- 4-layer stack of GaSe in AbbA BccB AbbA BccB stacking, stacking written from the bottom layer up, anion sites capitalized: rev-vdW-DF2 with spin-orbit coupling (remark: not checked against measurements) mean electrostatic potential at layer 2's atoms minus layer 1's (from the bottom) -13.3 mV, mean electrostatic potential at layer 3's atoms minus layer 2's (from the bottom) 26.5 mV, mean electrostatic potential at layer 4's atoms minus layer 3's (from the bottom) -37.9 mV
- 5-layer stack of WS2 in AbA BcB CbC BcB CbC stacking, stacking written from the bottom layer up, anion sites capitalized: HSE06 on r2SCAN+rVV10 geometries (remark: not checked against measurements) mean electrostatic potential at layer 2's atoms minus layer 1's (from the bottom) -42.2 mV, mean electrostatic potential at layer 3's atoms minus layer 2's (from the bottom) -0.4 mV, mean electrostatic potential at layer 4's atoms minus layer 3's (from the bottom) -0.2 mV, mean electrostatic potential at layer 5's atoms minus layer 4's (from the bottom) -6.2 mV
- a 5-layer stack of GaS in AbbA BccB CaaC AbbA BccB stacking, sites lettered from the bottom, anions in capitals: HSE06 on r2SCAN+rVV10 geometries (remark: not checked against measurements) mean electrostatic potential at layer 2's atoms minus layer 1's (from the bottom) 0.2 mV, mean electrostatic potential at layer 3's atoms minus layer 2's (from the bottom) -6.9 mV, mean electrostatic potential at layer 4's atoms minus layer 3's (from the bottom) -7.4 mV, mean electrostatic potential at layer 5's atoms minus layer 4's (from the bottom) -14.0 mV
- 3L-MoSe2 in the AbA-BcB-AbA configuration, stacking written from the bottom layer up, anion sites capitalized: optB86b-vdW (remark: not checked against measurements) mean electrostatic potential at layer 2's atoms minus layer 1's (from the bottom) -39.2 mV, mean electrostatic potential at layer 3's atoms minus layer 2's (from the bottom) 39.2 mV
- AbA BcB CaC BcB stacked WSe2 multilayer (layer number N = 4), stacking written from the bottom layer up, anion sites capitalized: rev-vdW-DF2 with spin-orbit coupling (remark: not checked against measurements) mean electrostatic potential at layer 2's atoms minus layer 1's (from the bottom) -42.6 mV, mean electrostatic potential at layer 3's atoms minus layer 2's (from the bottom) -51.0 mV, mean electrostatic potential at layer 4's atoms minus layer 3's (from the bottom) 40.4 mV
- 6-layer stack of BN in Ab Bc Ca Ab Bc Ca stacking, stacking written from the bottom layer up, anion sites capitalized: DFT-LDA (remark: not checked against measurements) mean electrostatic potential at layer 2's atoms minus layer 1's (from the bottom) 163.3 mV, mean electrostatic potential at layer 3's atoms minus layer 2's (from the bottom) 147.8 mV, mean electrostatic potential at layer 4's atoms minus layer 3's (from the bottom) 147.8 mV, mean electrostatic potential at layer 5's atoms minus layer 4's (from the bottom) 147.8 mV, mean electrostatic potential at layer 6's atoms minus layer 5's (from the bottom) 131.4 mV
- 3-layer stack of InSe in AbbA CaaC AbbA stacking, stacking written from the bottom layer up, anion sites capitalized: rev-vdW-DF2 (remark: not checked against measurements) mean electrostatic potential at layer 2's atoms minus layer 1's (from the bottom) 29.3 mV, mean electrostatic potential at layer 3's atoms minus layer 2's (from the bottom) -29.3 mV
- a 5-layer stack of MoS2 in AbA BcB CaC AcA CbC stacking, sites lettered from the bottom, anions in capitals: r2SCAN+rVV10 (remark: not checked against measurements) mean electrostatic potential at layer 2's atoms minus layer 1's (from the bottom) -47.1 mV, electron transfer upward from layer 1 to layer 2 1.69 ×10¹² cm⁻², mean electrostatic potential at layer 3's atoms minus layer 2's (from the bottom) -56.5 mV, electron transfer upward from layer 2 to layer 3 1.78 ×10¹² cm⁻², mean electrostatic potential at layer 4's atoms minus layer 3's (from the bottom) -1.3 mV, electron transfer upward from layer 3 to layer 4 -0.05 ×10¹² cm⁻²
- 4-layer stack of H-MoTe2 in AbA BcB CaC AbA stacking, stacking written from the bottom layer up, anion sites capitalized: r2SCAN+rVV10 (remark: not checked against measurements) mean electrostatic potential at layer 2's atoms minus layer 1's (from the bottom) -44.9 mV, electron transfer upward from layer 1 to layer 2 1.45 ×10¹² cm⁻², mean electrostatic potential at layer 3's atoms minus layer 2's (from the bottom) -53.0 mV, electron transfer upward from layer 2 to layer 3 1.57 ×10¹² cm⁻², mean electrostatic potential at layer 4's atoms minus layer 3's (from the bottom) -57.3 mV, electron transfer upward from layer 3 to layer 4 1.64 ×10¹² cm⁻²
- 3-layer stack of MoSi2N4 in AbBcBbA BcCaCcB CbBaBbC stacking, stacking written from the bottom layer up, anion sites capitalized: DFT-LDA (remark: not checked against measurements) mean electrostatic potential at layer 2's atoms minus layer 1's (from the bottom) 137.7 mV, mean electrostatic potential at layer 3's atoms minus layer 2's (from the bottom) -0.8 mV
- stack of α-In2Se3-type In2S3 (fourfold side down), α-In2Se3-type In2S3 (fourfold side up) and α-In2Se3-type In2S3 (fourfold side up) (bottom to top) in AbBcA BaCcB CbAaC stacking, stacking written from the bottom layer up, anion sites capitalized: optB86b-vdW (remark: not checked against measurements; rough, as the gap is nearly or fully closed) mean electrostatic potential at layer 2's atoms minus layer 1's (from the bottom) -76.3 mV, mean electrostatic potential at layer 3's atoms minus layer 2's (from the bottom) 1144.2 mV
- stack of α-In2Se3 (fourfold side up), α-In2Se3 (fourfold side down) and α-In2Se3 (fourfold side down) (bottom to top) in AcBbA CbBaC AbBcA stacking, stacking written from the bottom layer up, anion sites capitalized: rev-vdW-DF2 with spin-orbit coupling (remark: not checked against measurements; rough, as the gap is nearly or fully closed) mean electrostatic potential at layer 2's atoms minus layer 1's (from the bottom) 155.9 mV, mean electrostatic potential at layer 3's atoms minus layer 2's (from the bottom) -799.8 mV